| Crystal | Case | Method | Remark | Result |
|---|---|---|---|---|
| Be_Ga at the 180° (101̄0) domain wall in wurtzite GaN | IDB* (zigzag) domain wall, total defect charge q = -1, one per 99 Å² of wall area, no bowing or kinks during wall motion | r2SCAN+rVV10 | not checked against measurements; uncorrected for its images' field, which can attract the wall | activation energy of the single wall step that crosses the defect, taken in the easier direction 3.249 eV; barrier to the wall stepping through the defect in the less favorable direction 3.382 eV; highest overall energy barrier for domain-wall motion past the defect in the easier direction 3.585 eV; highest overall energy barrier for domain-wall motion past the defect in the harder direction 3.586 eV |
| Si_Al at the 180° (213̄0) domain wall in wurtzite AlN | IDB* inversion boundary, one kink per 2½ unit cells, kink-migration step, biaxial strain of +4% ⊥ P, defect charge q = +1, one defect per 83 Å² of boundary | LDA on r2SCAN+rVV10 geometries | not checked against measurements; uncorrected for its images' field, which can attract the wall | activation energy of the single wall step that crosses the defect, taken in the easier direction 1.112 eV; barrier to the wall stepping through the defect in the less favorable direction 1.114 eV; highest overall energy barrier for domain-wall motion past the defect in the easier direction 1.174 eV; highest overall energy barrier for domain-wall motion past the defect in the harder direction 1.221 eV |
| Nb on the Hf sublattice at the 180° domain boundary on (100) in polar orthorhombic HfO₂ (Pca2_1, No. 29) | tetragonal order retained and polar layers in registry across the DW, defect charge +1, site (0, 0, 0) of the nonpolar reference cell, 1 defect/51 Å² of DW, DW propagation by intra-tetrahedral O displacement | r2SCAN+rVV10 | not checked against measurements; the fixed cell favours places midway through a step; depends on the cell's width; uncorrected for its images' field, which can attract the wall | activation energy of the single wall step that crosses the defect, taken in the easier direction 0.513 eV; barrier to the wall stepping through the defect in the less favorable direction 0.516 eV; highest overall energy barrier for domain-wall motion past the defect in the easier direction 0.513 eV; highest overall energy barrier for domain-wall motion past the defect in the harder direction 0.516 eV |
| Sr_Zn at the 180° (213̄0) domain wall in wurtzite ZnO | IDB*-type boundary kinked every 2½ cells, advancing by displacement of its kinks, defect in the 0 charge state, 89 Å² of wall per defect | HSE06 on r2SCAN+rVV10 geometries | not checked against measurements | activation energy of the single wall step that crosses the defect, taken in the easier direction 0.394 eV; barrier to the wall stepping through the defect in the less favorable direction 0.407 eV; highest overall energy barrier for domain-wall motion past the defect in the easier direction 0.665 eV; highest overall energy barrier for domain-wall motion past the defect in the harder direction 0.684 eV; ΔE‡ for motion of the undefected domain wall, same area of wall 0.486 eV |
| B_Al at the 180° (112̄0) domain wall in wurtzite AlN | armchair IDB with a defect of charge 0 per 107 Å² of wall, coherent flat-wall migration | r2SCAN on r2SCAN+rVV10 geometries | not checked against measurements | activation energy of the single wall step that crosses the defect, taken in the easier direction 2.004 eV; barrier to the wall stepping through the defect in the less favorable direction 2.004 eV; highest overall energy barrier for domain-wall motion past the defect in the easier direction 2.267 eV; highest overall energy barrier for domain-wall motion past the defect in the harder direction 2.267 eV; ΔE‡ for motion of the undefected domain wall, same area of wall 2.048 eV |
| a vacancy of N at the 180° domain wall on (10-10) in wurtzite AlN | the zigzag inversion boundary IDB*, at -2% biaxial strain across the polar axis, charge +1, one defect per 92 Å² of wall, wall moving held flat | HSE06 on r2SCAN+rVV10 geometries | not checked against measurements; uncorrected for its images' field, which can attract the wall | activation energy of the single wall step that crosses the defect, taken in the easier direction 3.230 eV; barrier to the wall stepping through the defect in the less favorable direction 3.538 eV; highest overall energy barrier for domain-wall motion past the defect in the easier direction 4.043 eV; highest overall energy barrier for domain-wall motion past the defect in the harder direction 4.049 eV |
| Mg_Al at the 180° (213̄0) domain wall in wurtzite AlN | IDB* inversion boundary, one kink per 2½ unit cells, kink-migration step, biaxial strain of -2% ⊥ P, defect charge q = -1, one defect per 81 Å² of boundary | r2SCAN on r2SCAN+rVV10 geometries | not checked against measurements; uncorrected for its images' field, which can attract the wall | activation energy of the single wall step that crosses the defect, taken in the easier direction 1.140 eV; barrier to the wall stepping through the defect in the less favorable direction 1.150 eV; highest overall energy barrier for domain-wall motion past the defect in the easier direction 1.428 eV; highest overall energy barrier for domain-wall motion past the defect in the harder direction 1.464 eV |
| Ta_Ga at the 180° (213̄0) domain wall in wurtzite GaN | IDB*-type boundary kinked every 2½ cells, advancing by displacement of its kinks, defect in the +2 charge state, 87 Å² of wall per defect | r2SCAN+rVV10 | not checked against measurements; uncorrected for its images' field, which can attract the wall | activation energy of the single wall step that crosses the defect, taken in the easier direction 0.685 eV; barrier to the wall stepping through the defect in the less favorable direction 0.688 eV; highest overall energy barrier for domain-wall motion past the defect in the easier direction 1.341 eV; highest overall energy barrier for domain-wall motion past the defect in the harder direction 1.341 eV |
| Ce in place of Hf at the 180° domain wall on (010) in polar orthorhombic (Pca21) Hf0.5Zr0.5O2 | with the tetragonal pattern reversed and the polar layers in register, which is locally Pbca, cations ordered in planes that alternate along c, charge 0, defect at (0, 0, 0) of the non-polar parent's cell, one defect per 53 Å² of wall, wall moving with oxygen crossing the cation plane | LDA on r2SCAN+rVV10 geometries | not checked against measurements | activation energy of the single wall step that crosses the defect, taken in the easier direction 0.808 eV; barrier to the wall stepping through the defect in the less favorable direction 0.862 eV; highest overall energy barrier for domain-wall motion past the defect in the easier direction 0.851 eV; highest overall energy barrier for domain-wall motion past the defect in the harder direction 0.863 eV; ΔE‡ for motion of the undefected domain wall, same area of wall 0.766 eV |
| Y_Al at the 180° (213̄0) domain wall in wurtzite AlN | IDB*-type boundary kinked every 2½ cells, advancing by displacement of its kinks, defect in the 0 charge state, 82 Å² of wall per defect | PBEsol on r2SCAN+rVV10 geometries | not checked against measurements | activation energy of the single wall step that crosses the defect, taken in the easier direction 0.722 eV; barrier to the wall stepping through the defect in the less favorable direction 0.752 eV; highest overall energy barrier for domain-wall motion past the defect in the easier direction 1.086 eV; highest overall energy barrier for domain-wall motion past the defect in the harder direction 1.118 eV; ΔE‡ for motion of the undefected domain wall, same area of wall 0.940 eV |
| N on the O sublattice at the 180° domain boundary on (010) in polar orthorhombic HfO₂ (Pca2_1, No. 29) | Pbca-like wall, tetragonal mode reversed, polar layers in registry, charge state -1, defect at (0.25, 0.25, 0.25) in the nonpolar parent cell, 4-fold coordinated O site, one defect per 53 Å² of wall, wall motion with O passing through the cation plane | LDA on r2SCAN+rVV10 geometries | not checked against measurements; uncorrected for its images' field, which can attract the wall | activation energy of the single wall step that crosses the defect, taken in the easier direction 0.865 eV; barrier to the wall stepping through the defect in the less favorable direction 0.879 eV; highest overall energy barrier for domain-wall motion past the defect in the easier direction 0.943 eV; highest overall energy barrier for domain-wall motion past the defect in the harder direction 0.948 eV |
| Hf on the Zr sublattice at the 180° domain boundary on (100) in polar orthorhombic Hf₀.₅Zr₀.₅O₂ (Pca2_1, No. 29) | with the tetragonal pattern reversed and the polar layers in register, cations ordered in planes that alternate along c, charge 0, defect at (0.5, 0, 0.5) of the non-polar parent's cell, one defect per 51 Å² of wall, wall moving with oxygen crossing the cation plane | r2SCAN on r2SCAN+rVV10 geometries | not checked against measurements | activation energy of the single wall step that crosses the defect, taken in the easier direction 0.089 eV; barrier to the wall stepping through the defect in the less favorable direction 0.116 eV; highest overall energy barrier for domain-wall motion past the defect in the easier direction 0.125 eV; highest overall energy barrier for domain-wall motion past the defect in the harder direction 0.130 eV; ΔE‡ for motion of the undefected domain wall, same area of wall 0.105 eV |
| Zr on the Hf sublattice at the 180° domain boundary on (010) in polar orthorhombic HfO₂ (Pca2_1, No. 29) | with the tetragonal pattern reversed and the polar layers in register, which is locally Pbca, at +1% biaxial strain across the polar axis, charge 0, defect at (0, 0, 0) of the non-polar parent's cell, one defect per 53 Å² of wall, wall moving with oxygen crossing the cation plane | r2SCAN on r2SCAN+rVV10 geometries | not checked against measurements | activation energy of the single wall step that crosses the defect, taken in the easier direction 0.900 eV; barrier to the wall stepping through the defect in the less favorable direction 0.905 eV; highest overall energy barrier for domain-wall motion past the defect in the easier direction 0.904 eV; highest overall energy barrier for domain-wall motion past the defect in the harder direction 0.905 eV; ΔE‡ for motion of the undefected domain wall, same area of wall 0.898 eV |
| Sc_Al–O_N complex at the 180° domain wall lying in the (213̄0) plane of wurtzite AlN | IDB* model, kink interval 2½ cells, step mechanism: kink motion, charge: +1, sites: (0.333, 0.667, 0) and (0.333, 0.667, 0.5) in nonpolar parent cell coordinates, wall area per defect: 82 Å² | HSE06 on r2SCAN+rVV10 geometries | not checked against measurements; uncorrected for its images' field, which can attract the wall | activation energy of the single wall step that crosses the defect, taken in the easier direction 0.620 eV; barrier to the wall stepping through the defect in the less favorable direction 0.761 eV; highest overall energy barrier for domain-wall motion past the defect in the easier direction 1.226 eV; highest overall energy barrier for domain-wall motion past the defect in the harder direction 1.534 eV |
| O_N at the 180° (101̄0) domain wall in wurtzite AlN | -2% in-plane (0001) biaxial strain, zigzag inversion domain wall IDB*, charge +1, wall coverage of one defect per 92 Å², sideways motion with the wall held flat | r2SCAN on r2SCAN+rVV10 geometries | not checked against measurements; uncorrected for its images' field, which can attract the wall | activation energy of the single wall step that crosses the defect, taken in the easier direction 3.559 eV; barrier to the wall stepping through the defect in the less favorable direction 3.813 eV; highest overall energy barrier for domain-wall motion past the defect in the easier direction 3.953 eV; highest overall energy barrier for domain-wall motion past the defect in the harder direction 4.004 eV |
| Sc in place of Hf at the 180° domain wall on (010) in polar orthorhombic (Pca21) HfO2 | with the tetragonal pattern kept and the polar layers in register, charge -1, defect at (0, 0, 0) of the non-polar parent's cell, one defect per 53 Å² of wall, wall moving with oxygen staying in its cation tetrahedron | LDA on r2SCAN+rVV10 geometries | not checked against measurements; uncorrected for its images' field, which can attract the wall | activation energy of the single wall step that crosses the defect, taken in the easier direction 0.149 eV; barrier to the wall stepping through the defect in the less favorable direction 0.255 eV; highest overall energy barrier for domain-wall motion past the defect in the easier direction 0.399 eV; highest overall energy barrier for domain-wall motion past the defect in the harder direction 0.401 eV |
| P_N at the 180° (101̄0) domain wall in wurtzite AlN | IDB* (zigzag) domain wall, total defect charge q = 0, one per 93 Å² of wall area, no bowing or kinks during wall motion | r2SCAN on r2SCAN+rVV10 geometries | not checked against measurements | activation energy of the single wall step that crosses the defect, taken in the easier direction 3.306 eV; barrier to the wall stepping through the defect in the less favorable direction 3.334 eV; highest overall energy barrier for domain-wall motion past the defect in the easier direction 3.446 eV; highest overall energy barrier for domain-wall motion past the defect in the harder direction 3.477 eV; ΔE‡ for motion of the undefected domain wall, same area of wall 3.110 eV |
| N in place of O at the 180° domain wall on (100) in tetragonal PbTiO3 | with a and b clamped to SrTiO3, charge -1, defect at (0.5, 0, 0.5) of the non-polar parent's cell, one defect per 65 Å² of wall, wall moving held flat | HSE06 on r2SCAN+rVV10 geometries | not checked against measurements; uncorrected for its images' field, which can attract the wall; may not be converged with the cell's length | activation energy of the single wall step that crosses the defect, taken in the easier direction 0.394 eV; barrier to the wall stepping through the defect in the less favorable direction 0.395 eV; highest overall energy barrier for domain-wall motion past the defect in the easier direction 0.453 eV; highest overall energy barrier for domain-wall motion past the defect in the harder direction 0.455 eV |
| Al in place of Hf at the 180° domain wall on (110) in polar orthorhombic (Pca21) Hf0.5Zr0.5O2 | with the tetragonal pattern reversed and the polar layers in register, cations ordered in planes that alternate along c, charge -1, defect at (0, 0, 0) of the non-polar parent's cell, one defect per 74 Å² of wall, wall moving with oxygen crossing the cation plane | LDA on r2SCAN+rVV10 geometries | not checked against measurements; depends on the cell's width; uncorrected for its images' field, which can attract the wall | activation energy of the single wall step that crosses the defect, taken in the easier direction 0.198 eV; barrier to the wall stepping through the defect in the less favorable direction 0.331 eV; highest overall energy barrier for domain-wall motion past the defect in the easier direction 0.352 eV; highest overall energy barrier for domain-wall motion past the defect in the harder direction 0.410 eV |
| Al on the Zr sublattice at the 180° domain boundary on (010) in polar orthorhombic ZrO₂ (Pca2_1, No. 29) | tetragonal order retained and polar layers in registry across the DW, defect charge -1, site (0, 0, 0) of the nonpolar reference cell, 1 defect/54 Å² of DW, DW propagation by intra-tetrahedral O displacement | r2SCAN+rVV10 | not checked against measurements; the wall slides freely from some places; uncorrected for its images' field, which can attract the wall | activation energy of the single wall step that crosses the defect, taken in the easier direction 0.115 eV; barrier to the wall stepping through the defect in the less favorable direction 0.249 eV; highest overall energy barrier for domain-wall motion past the defect in the easier direction 0.527 eV; highest overall energy barrier for domain-wall motion past the defect in the harder direction 0.527 eV |
| Al_Ga at the 180° (101̄0) domain wall in wurtzite GaN | IDB* (zigzag) domain wall, total defect charge q = 0, one per 99 Å² of wall area, no bowing or kinks during wall motion | r2SCAN on r2SCAN+rVV10 geometries | not checked against measurements | activation energy of the single wall step that crosses the defect, taken in the easier direction 3.497 eV; barrier to the wall stepping through the defect in the less favorable direction 3.517 eV; highest overall energy barrier for domain-wall motion past the defect in the easier direction 3.497 eV; highest overall energy barrier for domain-wall motion past the defect in the harder direction 3.517 eV; ΔE‡ for motion of the undefected domain wall, same area of wall 3.418 eV |
| Sc in place of Al paired with a vacancy of N at the 180° domain wall on (21-30) in wurtzite AlN | an IDB* with a kink every 2½ cells, whose step moves those kinks, charge +1, defect at (0.333, 0.667, 0) and (0.333, 0.667, 0.5) of the non-polar parent's cell, one defect per 82 Å² of wall | LDA on r2SCAN+rVV10 geometries | not checked against measurements; uncorrected for its images' field, which can attract the wall | activation energy of the single wall step that crosses the defect, taken in the easier direction 0.548 eV; barrier to the wall stepping through the defect in the less favorable direction 0.549 eV; highest overall energy barrier for domain-wall motion past the defect in the easier direction 1.232 eV; highest overall energy barrier for domain-wall motion past the defect in the harder direction 1.515 eV |
| Yb_Al at the 180° (213̄0) domain wall in wurtzite AlN | IDB*-type boundary kinked every 2½ cells, advancing by displacement of its kinks, defect in the 0 charge state, 82 Å² of wall per defect | PBEsol on r2SCAN+rVV10 geometries | not checked against measurements | activation energy of the single wall step that crosses the defect, taken in the easier direction 0.741 eV; barrier to the wall stepping through the defect in the less favorable direction 0.766 eV; highest overall energy barrier for domain-wall motion past the defect in the easier direction 1.058 eV; highest overall energy barrier for domain-wall motion past the defect in the harder direction 1.082 eV; ΔE‡ for motion of the undefected domain wall, same area of wall 0.940 eV |
| Na substituting for Pb at the 180° domain wall on (100) in tetragonal PbTiO₃ | film lattice parameters a and b pinned to SrTiO₃, defect charge -1, on site (0, 0, 0) of the non-polar prototype cell, one defect in every 65 Å² of wall plane, wall held planar throughout its motion | r2SCAN on r2SCAN+rVV10 geometries | not checked against measurements; uncorrected for its images' field, which can attract the wall | activation energy of the single wall step that crosses the defect, taken in the easier direction 0.278 eV; barrier to the wall stepping through the defect in the less favorable direction 0.374 eV; highest overall energy barrier for domain-wall motion past the defect in the easier direction 0.438 eV; highest overall energy barrier for domain-wall motion past the defect in the harder direction 0.439 eV |
| C_N at the 180° (101̄0) domain wall in wurtzite AlN | +2% in-plane (0001) biaxial strain, zigzag inversion domain wall IDB*, charge -1, wall coverage of one defect per 93 Å², sideways motion with the wall held flat | r2SCAN+rVV10 | not checked against measurements; uncorrected for its images' field, which can attract the wall | activation energy of the single wall step that crosses the defect, taken in the easier direction 2.387 eV; barrier to the wall stepping through the defect in the less favorable direction 2.425 eV; highest overall energy barrier for domain-wall motion past the defect in the easier direction 2.576 eV; highest overall energy barrier for domain-wall motion past the defect in the harder direction 2.600 eV |
| Y in place of Zr at the 180° domain wall on (010) in polar orthorhombic (Pca21) ZrO2 | with the tetragonal pattern reversed and the polar layers in register, which is locally Pbca, charge -1, defect at (0, 0, 0) of the non-polar parent's cell, one defect per 54 Å² of wall, wall moving with oxygen crossing the cation plane | HSE06 on r2SCAN+rVV10 geometries | not checked against measurements; uncorrected for its images' field, which can attract the wall | activation energy of the single wall step that crosses the defect, taken in the easier direction 0.867 eV; barrier to the wall stepping through the defect in the less favorable direction 0.884 eV; highest overall energy barrier for domain-wall motion past the defect in the easier direction 0.867 eV; highest overall energy barrier for domain-wall motion past the defect in the harder direction 0.884 eV |
| proton bound to O at the 180° domain wall on (100) in tetragonal BaTiO3 | film lattice parameters a and b pinned to SrTiO₃, defect charge +1, on site (0.5, 0.5, 0) of the non-polar prototype cell, one defect in every 65 Å² of wall plane, wall held planar throughout its motion | r2SCAN on r2SCAN+rVV10 geometries | not checked against measurements; uncorrected for its images' field, which can attract the wall | activation energy of the single wall step that crosses the defect, taken in the easier direction 0.165 eV; barrier to the wall stepping through the defect in the less favorable direction 0.171 eV; highest overall energy barrier for domain-wall motion past the defect in the easier direction 0.342 eV; highest overall energy barrier for domain-wall motion past the defect in the harder direction 0.342 eV |
| Hf substituting for Ti at the 180° domain wall on (100) in tetragonal BaTiO₃ | film lattice parameters a and b pinned to SrTiO₃, defect charge 0, on site (0.5, 0.5, 0.5) of the non-polar prototype cell, one defect in every 65 Å² of wall plane, wall held planar throughout its motion | HSE06 on r2SCAN+rVV10 geometries | not checked against measurements; may not be converged with the cell's length | activation energy of the single wall step that crosses the defect, taken in the easier direction 0.225 eV; barrier to the wall stepping through the defect in the less favorable direction 0.225 eV; highest overall energy barrier for domain-wall motion past the defect in the easier direction 0.441 eV; highest overall energy barrier for domain-wall motion past the defect in the harder direction 0.441 eV; ΔE‡ for motion of the undefected domain wall, same area of wall 0.413 eV |
| Cr in place of Ga at the 180° domain wall on (10-10) in wurtzite GaN | the zigzag inversion boundary IDB*, charge 0, one defect per 99 Å² of wall, wall moving held flat | r2SCAN+rVV10 | not checked against measurements | activation energy of the single wall step that crosses the defect, taken in the easier direction 3.046 eV; barrier to the wall stepping through the defect in the less favorable direction 3.291 eV; highest overall energy barrier for domain-wall motion past the defect in the easier direction 3.705 eV; highest overall energy barrier for domain-wall motion past the defect in the harder direction 3.716 eV; ΔE‡ for motion of the undefected domain wall, same area of wall 3.439 eV |
| V_N at a (213̄0) 180° domain wall in wurtzite GaN | IDB*-type boundary kinked every 2½ cells, advancing by displacement of its kinks, defect in the +3 charge state, 87 Å² of wall per defect | PBEsol on r2SCAN+rVV10 geometries | not checked against measurements; one structure has almost no gap; uncorrected for its images' field, which can attract the wall | activation energy of the single wall step that crosses the defect, taken in the easier direction 0.409 eV; barrier to the wall stepping through the defect in the less favorable direction 0.420 eV; highest overall energy barrier for domain-wall motion past the defect in the easier direction 1.526 eV; highest overall energy barrier for domain-wall motion past the defect in the harder direction 1.526 eV |
| Te on the Hf sublattice at the 180° domain boundary on (010) in polar orthorhombic Hf₀.₅Zr₀.₅O₂ (Pca2_1, No. 29) | wall propagation by O passage through the cation plane, tetragonal mode flipped with zero polar-layer shift (local Pbca stacking), (001)-layered cations, defect charge 0, located at (0, 0, 0) of the nonpolar prototype cell, areal defect density 1/(53 Å²) | HSE06 on r2SCAN+rVV10 geometries | not checked against measurements | activation energy of the single wall step that crosses the defect, taken in the easier direction 0.888 eV; barrier to the wall stepping through the defect in the less favorable direction 1.035 eV; highest overall energy barrier for domain-wall motion past the defect in the easier direction 0.998 eV; highest overall energy barrier for domain-wall motion past the defect in the harder direction 1.035 eV; ΔE‡ for motion of the undefected domain wall, same area of wall 0.849 eV |
| proton bound to O at the 180° domain wall on (11-20) in R3c LiNbO3 | Y domain wall, defect in charge state +1 at fractional (0.25, 0.625, 0.875) of the non-polar rhombohedral parent cell, 82 Å² of wall area per defect | r2SCAN+rVV10 | not checked against measurements; the defect changes its form as the wall passes; uncorrected for its images' field, which can attract the wall | activation energy of the single wall step that crosses the defect, taken in the easier direction 0.097 eV; barrier to the wall stepping through the defect in the less favorable direction 0.144 eV; highest overall energy barrier for domain-wall motion past the defect in the easier direction 0.625 eV; highest overall energy barrier for domain-wall motion past the defect in the harder direction 0.658 eV |